Simulation summary

With r²SCAN+rVV10, we obtain for BaPTe3 in P21/c a bulk modulus of 26 GPa.
With DFT-r2SCAN, we obtain for Rh5Zn4Ga in P4/mmm a plasma frequency of 6.28 eV, a rms Fermi velocity of 7.32 ×10⁵ m/s, a resistivity times mean free path of 9.39 ×10⁻¹⁶ Ω m², a lowest plasma frequency of 5.34 eV, a highest plasma frequency of 6.71 eV and a resistivity times mean free path along best axis of 8.18 ×10⁻¹⁶ Ω m².
Calculations on Fe2Mo2O7(SeO3)2·H2O in C2/c with r²SCAN+U yield a bulk over shear modulus of 1.73, a longitudinal sound speed of 4.56 km/s, a transverse sound speed of 2.61 km/s, a mean sound speed of 2.90 km/s, a Debye temperature of 373 K and a minimum lattice thermal conductivity of 1.0 W/(m K).
Calculations on Rb2SnSeS2 in C2/m with r²SCAN+rVV10 yield an electrons per atom (filled shells, Rb 4p) of 6.0, a band centre from the valence band top (filled shells, Rb 4p) of -10.03 eV, an electrons per atom (filled shells, Sn 5s) of 1.2, a band centre from the valence band top (filled shells, Sn 5s) of -7.81 eV, an electrons per atom (filled shells, Sn 5p) of 2.0 and an electrons per atom (filled shells, Se 4p) of 4.9.
With DFT-r2SCAN, we obtain for zinc blende beryllium polonide in F-43m, cubic a shear modulus of 34.6 GPa, a Young's modulus of 84.6 GPa, a Poisson ratio of 0.22, a density of 7.16 g/cm³, a hydrostatic bulk modulus of 50.7 GPa and a universal anisotropy index of 0.34. In the lab, it shows a density of 7.3 g/cm³ (sphalerite).
With DFT-r2SCAN, we obtain for La2NiRhSn4 intermetallic in Amm2, orthorhombic a unscreened plasma energy of free electrons of 3.94 eV, a least unscreened plasma energy over polarisations of 2.62 eV, a lowest plasmon of 13.48 eV, a sunlight absorbed by an opaque piece of 48 %, a daylight through a 10 nm film of 32 % and a width of hyperbolic range of 0.00 eV.
With DFT-HSE06, we obtain for sodium beryllium chromium sulfide (NaBeCrS3) in Cmcm, orthorhombic a theoretical band gap of 2.33 eV.
With r²SCAN+rVV10 shifted to the HSE06 gap, we obtain for potassium strontium protactinium selenide (K2SrPaSe4) in P2/m, monoclinic a theoretical onset above band gap of 0.26 eV, an onset of direct absorption at 10 per μm of 4.46 eV, a direct absorption at 589 nm of 0.00 per μm and an efficiency of an ideal solar cell 0.5 μm thick by direct absorption of 7.6 %.
With DFT-r2SCAN, we obtain for cerium gadolinium arsenide (CeGdAs) in I4/mmm, tetragonal an electrons per atom (filled shells, Gd 4f) of 7.0, a band centre from the Fermi level (filled shells, Gd 4f) of -5.76 eV, an electrons per atom (filled shells, As 4s) of 1.5, a band centre from the Fermi level (filled shells, As 4s) of -11.09 eV, an electrons per atom (filled shells, As 4p) of 3.7 and a band centre from the Fermi level (filled shells, As 4p) of -3.14 eV.
Calculations on TlCm3O6 in Cmc21, orthorhombic with DFT-r2SCAN yield an energy above hull of 7 meV/atom, a cohesive energy of 5.87 eV/atom, a density of 11.26 g/cm³, a net moment of 0.00 μB per formula unit and a formation energy with spin-orbit coupling of -2.797 eV/atom.
Calculations on ordered Sr2.5Ca1.5Mn3FeO12 in Pm, monoclinic with r²SCAN+U yield a states at the Fermi level per eV per atom of its element (Sr 4d) of 0.003, a states at the Fermi level per eV per atom of its element (Ca 3d) of 0.003, a states at the Fermi level per eV per atom of its element (Mn 3d) of 0.028, a states at the Fermi level per eV per atom of its element (Fe 3d) of 0.14 and a states at the Fermi level per eV per atom of its element (O 2p) of 0.081.
With r²SCAN+rVV10 shifted to the HSE06 gap, we obtain for Na2Li2SrBi2 intermetallic in R-3m, rhombohedral a theoretical onset above band gap of 0.21 eV, an onset of direct absorption at 10 per μm of 2.12 eV, a direct absorption at 589 nm of 9.4 per μm and an efficiency of an ideal solar cell 0.5 μm thick by direct absorption of 24.6 %.